P42/nmc ZrO2(001) on P3121 Te(10-10), fit 2 by r2SCAN+rVV10 → work of separation 0.264 J/m², shortest distance across 2.83 Å, interface dipole 0.146 eV
Fm-3m Xe(100) on Fm-3m PbS(100) by r2SCAN+rVV10 → work of separation 0.194 J/m², shortest distance across 4.21 Å, interface dipole -0.152 eV